Task: estimate the DFT (PBEsol) result for the tetragonal AuIn (110) surface (P4/mmm, no. 123) (7.8 Å slab).
Answer: specific surface energy 0.47 J m-2

Task: estimate the PET-OMAD-S (machine-learned potential) result for the (010) surface of TaWMo (Amm2) (6.8 Å film).
Answer: specific surface energy 3.15 J m-2

Q: What does WC give for the tetragonal Ti<sub>4</sub>CN<sub>3</sub> (110) surface (P4/mmm, no. 123) (8.5 Å slab) (remark: doubtful: it includes the strain energy of another functional's geometry)?
A: The specific surface energy is 1.63 J m-2.

Q: What does MACE-MPA-0 (machine-learned potential) give for the trigonal Al<sub>2</sub>Ni (11-20) surface (P-3m1, no. 164) (5.6 Å slab)?
A: The specific surface energy is 1.29 J m-2.